Within HSE06-D3(BJ)//r2SCAN+rVV10, the etch step (*O)2SiF(OH) + HF(g) + H2O(g) → (*O)2SiF2 + H2O(g) + H2O(g) (HF replacing OH, with H2O as the proton's relay) on amorphous SiO2 surface with 4.1 OH nm⁻² (initial Si site coordination: 1 F at 1.59 Å + 3 O at 1.59/1.61/1.63 Å, A_cell = 1.45 nm²) (remark: not checked against measurements; one patch of a glass that a learned potential made; one site of one small amorphous model; the reference surface relaxed to a lower form; the surface is metastable, as it has a lower form) is found to have a co-adsorption energy of both molecules before reaction (negative if bound) of -1.21 eV and a reaction energy (from the separated reactants to the separated products) of -0.16 eV.